HSE06 run on Ba3Gd4O9 (R32) finished: calculated smallest direct gap = 4.60 eV, calculated band gap with SOC = 4.54 eV
HSE06 run on Ca4SnTe5 (I4/mmm) finished: calculated smallest direct gap = 1.01 eV, calculated band gap with SOC = 0.87 eV
HSE06 run on AlNOF4 (P21) finished: calculated smallest direct gap = 4.98 eV
HSE06 run on rock-salt CaPo finished: calculated smallest direct gap = 2.41 eV, calculated band gap with SOC = 1.26 eV, calculated density = 5.92 g/cc, energy relative to the most stable decomposition products = -453 meV per atom; vs observed: density = 6.04 g/cm³ (halite type)
HSE06 run on Sc3InO6 (R3) finished: calculated smallest direct gap = 5.67 eV
HSE06 run on CsBa2GaTe4 (Pnma) finished: calculated smallest direct gap = 2.70 eV
HSE06 run on KNbS2 (P-6m2) finished: calculated smallest direct gap = 1.64 eV
HSE06 run on B-Nb2O5 (C2/c) finished: calculated smallest direct gap = 4.25 eV; vs observed: Nb2O5 (orthorhombic, Pbam): band gap = 3.5 eV